We ran r2SCAN+rVV10 on orthorhombic BiBa₃As [Pnma] and found that its average volume per atom is 44.7 Å³/atom.